First-principles data

* SiH2(NHtBu)2 adsorbed on bare Si(100), with buckled dimers (p(2×2)), coverage 0.42 × 10¹⁴ cm⁻², molecular state: ωB97M-V//r2SCAN+rVV10 (remark: the same calculation in r2SCAN+rVV10 missed its lab check; at best metastable, as a reacted form is lower in r2SCAN+rVV10) adsorption energy (negative if bound) -2.09 eV
* 4-methylamino-3-penten-2-one adsorbed on α-cristobalite SiO2(101) with 4.9 single silanols per nm², coverage 0.61 × 10¹⁴ cm⁻², molecular state: RPBE-D3//r2SCAN+rVV10 (remark: the same calculation in r2SCAN+rVV10 missed its lab check) adsorption energy (negative if bound) -1.10 eV
* SiH2I2 adsorbed on amorphous Al2O3 with 7.2 OH per nm², coverage 0.90 per nm², intact: ωB97M-V//r2SCAN+rVV10 (remark: not checked against measurements; partly dissociated, with a bond stretched by over 18%; one small patch, and a learned potential made the glass; the surface is metastable, as it has a lower form; a bond of the surface opens) adsorption energy (negative if bound) -1.44 eV
* Cl adatom on clean Ni(100), coverage of 1.04 nm⁻²: rev-vdW-DF2 (remark: the same calculation in r2SCAN+rVV10 missed its lab check) adsorption energy (negative if bound) -3.94 eV, energy of adsorption from half an isolated Cl2 molecule -2.52 eV
* hydroxylated monoclinic HfO2(-111) (2.3 terminal OH and 2.3 bridging OH per nm²) with adsorbed SiI4, coverage 0.76 × 10¹⁴ cm⁻², molecular state: RPBE-D3//r2SCAN+rVV10 (remark: not checked against measurements; partly dissociated, with a bond stretched by over 18%; at best metastable, as a reacted form is lower in r2SCAN+rVV10) adsorption energy (negative if bound) -0.97 eV
* Ru(EtCp)(dmpd) adsorbed on Ru(0001), dmpd: 2,4-dimethylpentadienyl: rev-vdW-DF2 (remark: this method missed its lab check; an adsorbed state has a lower form, perhaps behind a barrier) adsorption energy E_ads (negative = bound) -1.49 eV, E_f [reference phases: Ru(s), CH4(g), H2(g)] 12.64 eV
* CO2(ads) on Si0.5Ge0.5(100)-(2×1)-H, with two H per dimer, one on each atom, coverage 0.82 × 10¹⁴ cm⁻², molecular state: HSE06-D3//r2SCAN+rVV10 (remark: not checked against measurements; one random arrangement of the alloy) adsorption energy (negative if bound) -0.20 eV